Calculated properties

* ZnNi8 (#139): r2SCAN meta-GGA real part of the dielectric constant at a wavelength of 633 nm -12, imaginary relative permittivity (2nk) at 633 nm 21
* Au4Sc3Si2 (#12): r2SCAN meta-GGA bulk modulus 120 GPa
* C17H13AgClN3O4S (#2): r2SCAN+rVV10 CBM effective mass 1.40 m0
* Ti4BaN6 (#63): r2SCAN meta-GGA energy offset between the first and second valence bands 0.00 eV
* Co2Zr6Sc (#71): r2SCAN meta-GGA mean interband ε″ (800–2500 nm) 51
* Ga3Ag4Mg (#12): r2SCAN meta-GGA L* (CIELAB colour) 91, CIELAB a* 2, yellowness (b*) 3, C*ab 4
* Pd8LaP2 (#12): r2SCAN meta-GGA bulk modulus 150 GPa
* Al3PdSr2 (#194): r2SCAN meta-GGA average Bader volume per Sr atom 19.2 Å^3, average Bader volume per Pd atom 30.1 Å^3, average Bader volume per Al atom 22.2 Å^3
* C17H12ClNO5 (#2): r2SCAN+rVV10 average Bader volume per C atom 9.2 Å^3, average Bader volume per H atom 6.3 Å^3, average Bader volume per O atom 16.4 Å^3, average Bader volume per N atom 10.8 Å^3, average Bader volume per Cl atom 29.9 Å^3
* SnMg2YN (#123): r2SCAN meta-GGA solar energy absorption of an opaque layer 56 %, VLT (10 nm film) 26 %, spectral width of the indefinite-permittivity range 0.00 eV, mean interband ε″ (800–2500 nm) 12
* Al2RhNi (#51): r2SCAN meta-GGA spectral width of the indefinite-permittivity range 0.00 eV, mean interband ε″ (800–2500 nm) 30
* Ba2Ge3 (#63): r2SCAN meta-GGA ωp 3.16 eV, root-mean-square Fermi velocity 4.44 ×10⁵ m/s, ρλ 24.2 ×10⁻¹⁶ Ω m², plasma frequency along the direction where it is lowest 1.23 eV, maximum Drude plasma frequency 4.76 eV, electrical resistivity times electron mean free path (ρ·λ) for transport along the best axis 11.1 ×10⁻¹⁶ Ω m²
* LiTbS2 (R-3m): HSE06 hybrid DFT (remark: 4f levels left out) theoretical energy gap 2.80 eV
* C12H9ClMnN8 (P-1): r2SCAN+rVV10 bulk modulus 12 GPa
* Ba2Cu3F12 (P-1): r2SCAN meta-GGA ⟨q_Bader⟩(Ba) 1.77 e, ⟨q_Bader⟩(Cu) 1.66 e, ⟨q_Bader⟩(F) -0.71 e
* CoMnYGe2 (#119): r2SCAN meta-GGA occupation n_4d per Y atom 2.2, barycentre of the filled part of the Y 4d band referenced to the Fermi energy -2.77 eV, occupation n_3d per Mn atom 5.7, barycentre of the filled part of the Mn 3d band referenced to the Fermi energy -3.11 eV, occupation n_3d per Co atom 7.9, barycentre of the filled part of the Co 3d band referenced to the Fermi energy -2.05 eV